Calculated properties

When PtNiFeTa [Pmmm, #47] is calculated with r2SCAN meta-GGA, the n(Pt 5d) per atom summed over filled states is 8.9 and the occupied Pt 5d band center relative to the Fermi level is -4.65 eV.
We ran r2SCAN meta-GGA on Ga₂K₂As₂O [C2/m, #12] and found that its average Bader volume of K is 20.7 Å^3, its average Bader volume of Ga is 14.7 Å^3, its average Bader volume of As is 35.5 Å^3 and its average Bader volume of O is 16.9 Å^3.
When Sc2NiIn8 [P4/mmm] is calculated with r2SCAN meta-GGA, the shear modulus is 27.2 GPa, the E is 72.5 GPa, the negative ratio of transverse to axial strain is 0.33, the crystallographic density Dx is 7.43 g cm⁻³, the bulk modulus (K) is 71.6 GPa and the universal anisotropy factor AU is 0.35.
We ran r²SCAN+U on CrMn₂CuO₆ [P1, #1] and found that its calculated band gap Eg is 0.00 eV.